rev-vdW-DF2 predicts that H3 Li5 (space group P-3m1) has a ρ of 0.72 g/cm³, a formation energy ΔEcp relative to the most competing phases of 53 meV atom⁻¹ and an electronic density of states at the Fermi level N(EF) of 0.11 per eV per atom.

r²SCAN+rVV10 gives As1 N1 Sr3 (space group Cmcm) an enthalpy of formation of -1.0 eV/atom.

PBEsol predicts that Al1 Na2 Si1 (space group P4/nmm) has a ρel-ph (T = 300 K, lowest-resistivity direction) of 10.79 micro-ohm cm, a resistivity anisotropy ρ_max/ρ_min of 10.41, a phonon-limited electrical resistivity at 77 K from the Ziman formula of 2.63 micro-ohm cm, a relative temperature coefficient of the electron-phonon resistivity, d(ln ρ)/dT, at 300 K of 0.36 % per K, a Drude scattering time τ at 300 K of 35.3 fs and a PBEsol plasma energy of 3.00 eV.

BEEF-vdW against the same mixture predicts that Au1 K3 Li2 (space group P4/nmm) (compare: mixture) has a formation energy from competing phases (BEEF-vdW) of 67 meV atom⁻¹.

r2SCAN predicts that Ho2O3 (space group P-3m1) has an enthalpy of formation of -3.9 eV/atom. Experiment gives Ho2O3 (Ia-3) a formation enthalpy of -449.5 kcal/mol, or -3.898 eV/atom (298 K, combustion calorimetry).

PBE predicts that LaCuZnSbP (space group P3m1) has a ρ of 6.16 g/cm³, a formation energy ΔEcp relative to the most competing phases of 73 meV atom⁻¹ and an atomization energy per atom of 3.63 eV/atom.

r2SCAN gives Mn1 Mo7 (space group Im-3m) an enthalpy of formation of 0.1 eV/atom.

r²SCAN+D4 predicts that C1 Hg2 N1 S1 (space group C2/m) has a net spin moment of 0.0 μB per atom.

HSE06 predicts that Cd1 Cl2 O2 Pb2 (space group C2/m) has a theoretical minimum vertical gap between the valence and conduction bands of 3.50 eV.

HSE06 gives Ag1 In1 P2 Se6 (space group R3) a theoretical minimum vertical gap between the valence and conduction bands of 1.80 eV.

r2SCAN predicts that Ca1 Na1 O10 P1 Si1 Ti2 (space group C2) (remark: without LO-TO splitting) has a highest optical phonon frequency at Γ of 1053 cm⁻¹.

r2SCAN predicts that CsSb4O6I (space group P6/mmm) has an optical dielectric constant of 4.10.